formula & space group & case & functional & remark & result & expt. \\
\hline
Sc2RuCu & P4/mmm & - & r2SCAN+rVV10 & - & magnetic moment 0.00 Bohr magnetons per atom & - \\
hexagonal Ru$_3$Os(30$\bar{3}$1) slab & P6$_3$/mmc & - & r2SCAN & - & surface formation energy 3.37 J m⁻² & - \\
tetragonal Cu$_2$GaBSe$_4$(101) slab & I$\bar{4}$ & - & r2SCAN+rVV10 & - & surface formation energy 0.56 J m⁻² & - \\
rhombohedral ordered PbTe$_{0.5}$S$_{0.5}$ & R$\bar{3}$m & neutral V$_{S}$ defect, at the S-rich extreme & r2SCAN & - & formation energy E$_f$ 2.34 eV & - \\
beta-LaSc3(BO3)4 & R32 & - & r2SCAN & - & enthalpy of formation -3.30 eV/atom & - \\
tetragonal Ag$_3$SbSe$_4$ & I$\bar{4}$2m & - & r2SCAN+rVV10 & - & mass density 5.82 g cm⁻³; decomposition energy ΔE$_d$ (compound minus competing phases) 52 meV per atom; cohesion energy 3.01 eV/atom & - \\
orthorhombic Zr$_2$TiRh$_3$ & Immm & - & r2SCAN & - & magnetic moment 0.00 Bohr magnetons per atom & - \\
triclinic ZrIr$_7$N$_{16}$ & P1 & - & r2SCAN & - & enthalpy of formation 0.20 eV/atom & - \\
cubic Sr$_4$Bi$_6$O$_{19}$ & I23 & - & DD-r2SCANH with spin-orbit coupling & - & calculated energy gap 2.47 eV & - \\
monoclinic CaLaFeSnO$_6$ & Pc & - & r2SCAN & - & G 80 GPa; Young's modulus E 207 GPa & - \\
D022 VPt$_3$ & I4/mmm & - & r2SCAN & - & crystal elongation from the Wulff construction 1; flatness of the crystal's equilibrium form 1.1; mean surface energy of the equilibrium morphology 2.02 J m⁻²; formation energy of a 5 nm nanoparticle -0.280 eV/atom; equilibrium morphology sphericity 0.93; relative area of the {001} form in the equilibrium morphology 8.8 % & - \\
B1 PbTe & - & - & G0W0 from r2SCAN (with r2SCAN's spin-orbit coupling added) & - & calculated G0W0+SOC direct band gap 0.31 eV; calculated difference between the direct and fundamental band gaps (G0W0+SOC) 0.00 eV & - \\
TiSnO4 & Cmmm & - & r2SCAN+U & - & magnetic moment 0.00 Bohr magnetons per atom & - \\
rhombohedral LiWO$_3$ & R3c & - & r2SCAN & - & enthalpy of formation -2.29 eV/atom & - \\
monoclinic CsAg$_2$BiS$_3$ & P2$_1$/c & - & r2SCAN+rVV10 & - & mass density 5.92 g cm⁻³; decomposition energy ΔE$_d$ (compound minus competing phases) -2 meV per atom; cohesion energy 3.28 eV/atom & - \\
tetragonal Zr$_3$Ge$_2$(211) slab & P4/mbm & - & the study of adsorption in BEEF-vdW (on RPBE's structures) & - & BEEF-vdW ensemble uncertainty in the N adsorption energy 0.34 eV & - \\
Mn3Al & Fm-3m & - & r2SCAN & the magnetic order is undecided & magnetic moment 0.94 Bohr magnetons per atom & - \\
rhombohedral InSe & R$\bar{3}$m & - & r2SCAN+rVV10 & no self-trapped carrier was found & hole self-trapping energy 0.00 eV & - \\
tetragonal ordered Ba$_{0.5}$Sr$_{0.5}$TiO$_3$ & P4/mmm & - & r2SCANh & - & magnetic moment 0.00 Bohr magnetons per atom & - \\
scheelite-type BaMoO$_4$ & I4$_1$/a & - & evGW0 & - & calculated energy gap 6.96 eV & optical gap = 4.5 eV (scheelite, powder, ball-milled 5 h at 500 rpm, crystallite size 24 nm, UV-Vis absorption) \\
Cu11 Ho1 Si1 & #12 & - & r2SCAN & - & cell volume per atom 12.8 Å^3/atom & - \\
tetragonal KBa$_7$W$_8$O$_{32}$ & I$\bar{4}$ & - & r2SCAN & the magnetic order is undecided & maximum local magnetic moment 0.05 Bohr magnetons; saturation magnetisation μ_0M_s 0.01 T; absolute value of the spin polarization at E$_F$ 79 %; energy gain of the FM state over the most stable alternative spin configuration 1 meV per magnetic atom & - \\
monoclinic LiPH$_2$Se$_2$ & C2/m & - & r2SCAN+D4 & - & magnetic moment 0.00 Bohr magnetons per atom & - \\
B20 CoSi & - & temperature: 300, doping: 20 & r2SCAN & - & transport effective mass of electrons for n = 10²⁰ cm⁻³ at room temperature 0.79 mₑ; complexity factor (n-type, 10²⁰ carriers/cm³, 300 K) 1.6; p-type conductivity mass at room temperature and a doping level of 10²⁰ cm⁻³ 2.38 mₑ; N$_v$*K* for holes (p = 10²⁰ cm⁻³, T = 300 K) 4.7 & - \\
β-Al2TiO5 & Cmcm & - & r2SCAN+rVV10 & - & mass density 3.74 g cm⁻³; decomposition energy ΔE$_d$ (compound minus competing phases) 33 meV per atom; cohesion energy 6.67 eV/atom & density = 3.68 g/cm³ (theoretical full density) \\
AlOF & Pnma & (001) surface & r2SCAN & - & surface formation energy 1.30 J m⁻² & - \\
CaMnO3 & Pnma & - & r2SCAN & - & crystal elongation from the Wulff construction 1.004; mean surface energy of the equilibrium morphology 1.36 J m⁻²; formation energy of a 5 nm nanoparticle -2.509 eV/atom & - \\
monoclinic Sr$_{11}$PbV$_{24}$O$_{72}$ & Pm & - & r2SCAN & - & calculated energy gap 2.74 eV & - \\
trigonal TaV$_2$C & P$\bar{3}$m1 & - & r2SCAN & - & calculated energy gap 0.00 eV & - \\
monoclinic MnIn$_{15}$Sb$_8$P$_8$ & C2 & - & r2SCAN+rVV10 & - & maximum local magnetic moment 3.93 Bohr magnetons; saturation magnetisation μ_0M_s 0.05 T; absolute value of the spin polarization at E$_F$ 92 %; energy gain of the FM state over the most stable alternative spin configuration 13 meV per magnetic atom & - \\
HfZr3N4 & R-3m & - & PBEsol & - & magnetic moment 0.00 Bohr magnetons per atom & - \\
monoclinic Zr$_5$N$_2$(71$\bar{1}$) slab & C2/c & - & r2SCAN & - & surface formation energy 2.05 J m⁻² & - \\